r2SCAN with HSE06 band edges predicts that a LaSe/ZnO(0001) Schottky junction (remark: this method failed its lab check) has an electron barrier of -0.91 eV and a hole barrier of 3.41 eV. DFT (r2SCAN) gives Se substituting for Si at the C54-TiSi2(010)/Si(001) interface (1.35×10¹⁴/cm²) (remark: an idealized interface; this method failed its lab check) an electron barrier of 0.24 eV and a hole barrier of 0.54 eV. r2SCAN+rVV10 with HSE06 band edges predicts that a Mg(0001) (P6_3/mmc)/SrTa4O11(10-12) (P6_322) stack (remark: this method failed a lab check: a barrier's change between two metals on one substrate) has an electron barrier of 0.35 eV and a hole barrier of 4.56 eV. r2SCAN+rVV10 with HSE06 band edges gives a Cr2AlC(0001) (P6_3/mmc)/Ca5P3O12F(0001) (P6_3/m) stack (remark: this method failed a lab check: a barrier's change between two metals on one substrate) an electron barrier of 3.12 eV and a hole barrier of 4.42 eV. r2SCAN+rVV10 with HSE06 band edges gives single-layer h-BN supported on HfSiS an electron barrier of 3.56 eV and a hole barrier of 2.061 eV. r2SCAN with HSE06 band edges predicts that WB2 on diamond(111) (remark: this method failed its lab check) has an electron barrier of 4.75 eV and a hole barrier of 0.55 eV. r2SCAN with HSE06 band edges gives a PdCu/AlGaN2(0001) Schottky junction (remark: this method failed its lab check) an electron barrier of 1.77 eV and a hole barrier of 2.41 eV. r2SCAN+rVV10 with HSE06 band edges gives a NiSi2(111) (Fm-3m)/AgCd2GaS4(100) (Pmn2_1) stack (remark: this method failed a lab check: a barrier's change between two metals on one substrate) an electron barrier of 0.31 eV and a hole barrier of 1.91 eV. r2SCAN+rVV10 with HSE06 band edges predicts that a Hf2S(0001) (P6_3/mmc)/Cr2O3(0001) (R-3c) stack (remark: this method failed a lab check: a barrier's change between two metals on one substrate) has an electron barrier of 0.72 eV and a hole barrier of 3.83 eV. r2SCAN with HSE06 band edges gives a ZrPd3/diamond(001) Schottky junction (remark: this method failed its lab check) an electron barrier of 4.49 eV and a hole barrier of 0.81 eV. r2SCAN with HSE06 band edges predicts that a VRh3/GaAs(001) Schottky junction (remark: this method failed its lab check) has an electron barrier of 0.63 eV and a hole barrier of 0.60 eV. r2SCAN+rVV10 with HSE06 band edges predicts that single-layer phosphorene supported on ZrN(100) (remark: this method failed a lab check: a barrier's change between two contacts, against spectra) has an electron barrier of 0.128 eV and a hole barrier of 1.389 eV. r2SCAN with HSE06 band edges gives a Fe/β-Ga2O3(001) Schottky junction (remark: this method failed its lab check) an electron barrier of 0.56 eV and a hole barrier of 3.62 eV. r2SCAN with HSE06 band edges gives CoSi2 on AlSb(110) (remark: this method failed a lab check: a barrier's change between two contacts on one III–V crystal; this method failed a lab check: a barrier's change between two nitrides or other such compounds on Si or Ge) an electron barrier of 0.99 eV and a hole barrier of 0.58 eV. r2SCAN with HSE06 band edges predicts that a PdSi/Si(001) Schottky junction, with Mg segregated at the interface (remark: this method failed its lab check) has an electron barrier of 0.60 eV and a hole barrier of 0.52 eV. r2SCAN+rVV10 with HSE06 band edges predicts that a DyH2(111) (Fm-3m)/Si(110) (Fd-3m) stack (remark: this method failed a lab check: a barrier's change between two metals on one substrate; 4f levels left out) has an electron barrier of 0.84 eV and a hole barrier of 0.27 eV. r2SCAN with HSE06 band edges gives an Y3Si5/Si(110) Schottky junction, with C segregated at the interface (remark: this method failed its lab check) an electron barrier of 0.38 eV and a hole barrier of 0.74 eV. hybrid DFT (HSE06) gives Si(001)/TiN(001) heterointerface with Ga atoms occupying Si sites (1.35×10¹⁴/cm²) (remark: an idealized interface; the same calculation in r2SCAN failed its lab check) an electron barrier of 0.83 eV and a hole barrier of 0.32 eV. r2SCAN with HSE06 band edges gives YAu on α-Ga2O3(0001) (remark: this method failed its lab check) an electron barrier of -0.52 eV and a hole barrier of 5.14 eV. r2SCAN with HSE06 band edges gives ZrC on InGaAs2(001) (remark: this method failed a lab check: a barrier's change between two contacts on one III–V crystal; this method failed a lab check: a barrier's change between two nitrides or other such compounds on Si or Ge) an electron barrier of -0.40 eV and a hole barrier of 0.92 eV. r2SCAN with HSE06 band edges predicts that a TiC/c-BN(001) Schottky junction (remark: this method failed its lab check) has an electron barrier of 2.02 eV and a hole barrier of 3.76 eV. r2SCAN with HSE06 band edges gives Co2Si on ZnO(0001) (remark: this method failed its lab check) an electron barrier of -0.50 eV and a hole barrier of 2.99 eV. r2SCAN+rVV10 with HSE06 band edges gives a SrPd2(111) (Fd-3m)/MoSe2(0001) (P6_3/mmc) stack (remark: this method failed a lab check: a barrier's change between two metals on one substrate) an electron barrier of 0.35 eV and a hole barrier of 1.05 eV. r2SCAN+rVV10 with HSE06 band edges gives Ta(110)/Ta2O5(110) an electron barrier of 0.67 eV. Measurements on Ta on Ta2O5 find a Schottky barrier for electrons of 1.1 eV (film, 298 K, gas-anodized oxide, Schottky emission). r2SCAN with HSE06 band edges gives a HfGa2/3C-SiC(001) Schottky junction (remark: this method failed its lab check) an electron barrier of 0.50 eV and a hole barrier of 1.73 eV. r2SCAN with HSE06 band edges gives ZrIr2 on In2AsP(001) (remark: this method failed its lab check) an electron barrier of -0.05 eV and a hole barrier of 0.80 eV. r2SCAN+rVV10 with HSE06 band edges gives Cu(111) on Ta3N5(110) (pseudobrookite structure) an electron barrier of 0.35 eV. r2SCAN with HSE06 band edges predicts that an YNi3/AlP(001) Schottky junction (remark: this method failed its lab check) has an electron barrier of 0.25 eV and a hole barrier of 2.01 eV. r2SCAN with HSE06 band edges gives RhSi on Si(110), with segregated Cl (remark: this method failed its lab check) an electron barrier of 0.48 eV and a hole barrier of 0.64 eV. r2SCAN with HSE06 band edges predicts that a Mg3La/4H-SiC(000-1) Schottky junction (remark: this method failed its lab check) has an electron barrier of 1.15 eV and a hole barrier of 1.99 eV. r2SCAN+rVV10 with HSE06 band edges predicts that single-layer Sb2Te3 supported on AuIn2(111) (remark: this method failed a lab check: a barrier's change between two contacts, against spectra) has an electron barrier of -0.21 eV and a hole barrier of 0.944 eV. r2SCAN with HSE06 band edges predicts that a Cr/AlGaN2(000-1) Schottky junction (remark: this method failed its lab check) has an electron barrier of 1.51 eV and a hole barrier of 2.67 eV.